## intermetallic HfTa₂Mn₉ (R3̄m)
r2SCAN meta-GGA results
principal component of the electric field gradient at the hafnium site: -8.05 ×10²¹ V/m²
η of the EFG at Hf: 0.41
Hf NQCC (absolute value): 656 MHz
highest pure quadrupole resonance frequency of hafnium: 138 MHz
principal component of the electric field gradient at the tantalum site: -3.19 ×10²¹ V/m²
η of the EFG at Ta: 0.72